When a surface Ru atom (bonded to 9 Ru, and to C of the adsorbate; 1.2 Å below the adsorbate-free surface's top heavy atom) beside reacted HfCp2Me2 (split into C11H13Hf (on O) and CH3 (on Ru)) on (2×2)-O_hcp/Ru(0001) at θ_O = 0.25 (surface coverage 0.99 nm⁻²) is calculated with r²SCAN on r²SCAN+rVV10 geometries (remark: other products may be lower), the net Bader charge of the ruthenium atom in the ground state is 0.13 e and the Bader charge of Ru with the core hole (hole charge included) is -0.21 e. We ran r²SCAN on r²SCAN+rVV10 geometries on a surface Ru atom (bonded to H, 6 Al and 4 Ru; level with the adsorbate-free surface's top heavy atom) beside reacted dicobalt hexacarbonyl tert-butylacetylene (split into C10H9Co2O4 (on Al and Ru), 2 × CO (on Ru) and H (on Ru)) on clean RuAl(110) surface (surface coverage 1.00 nm⁻²) (remark: other products may be lower) and found that its net Bader charge of the ruthenium atom in the ground state is -1.59 e and its Bader charge of Ru with the core hole (hole charge included) is -1.48 e.